Calculated properties

Task: estimate the r²SCAN+U+rVV10 result for Mn2MoO5 (space group I41/amd).
Answer: total magnetic moment per atom 0.0 Bohr magnetons per atom

Task: estimate the PBEsol+DMFT at 600 K result for SrFeO4 (space group I41/a) (double counting: following, kelvin: 600).
Answer: relative spectral weight of the magnetic ions at the poorer edge of that gap 42 %

Q: What does hybrid DFT (HSE06) give for Na2TiO3 (space group C2/m)?
A: The heat of formation is -2.5 eV per atom.
Experiment gives Na2TiO3 (phase not stated) a formation enthalpy of -2.6802 eV/atom (298.15 K).

Task: estimate the DFT (r2SCAN) result for Cm3Pd2Ga5Al4 (space group C2/m).
Answer: heat of formation -0.6 eV per atom

Q: What does DFT (r2SCAN) give for TlV2O5 (space group Pmmn)?
A: The total magnetic moment per atom is 0.0 Bohr magnetons per atom.

Q: What does DFT (r2SCAN) give for Tb3ScS6 (space group C2) (remark: 4f moments left out)?
A: The total magnetic moment per atom is 0.0 Bohr magnetons per atom.

Task: estimate the DFT (PBE) result for Li4BaTe3 (space group R-3m).
Answer: heat of formation -1.2 eV per atom

Q: What does DFT (r2SCAN) give for GdNiIrSi2 (space group I-4m2)?
A: The incompressibility is 157 GPa.

Task: estimate the DFT (r2SCAN) result for KMn4P3 (space group P4/mmm).
Answer: maximum on-site magnetic moment 3.73 μ_B, saturation magnetisation μ_0M_s 0.00 T and energy of the lowest non-ferromagnetic order relative to the ferromagnetic state -292 meV per magnetic atom

Task: estimate the DFT (r2SCAN) result for Sc2Hf5O13 (space group P1).
Answer: cell volume per atom 11 Å^3/atom

Q: What does DFT (r2SCAN) give for Li4Ti3O8 (space group P2)?
A: The total magnetic moment per atom is 0.0 Bohr magnetons per atom.

Q: What does r²SCAN+U give for BaCdCo2O5 (space group P4mm)?
A: The total magnetic moment per atom is 0.1 Bohr magnetons per atom.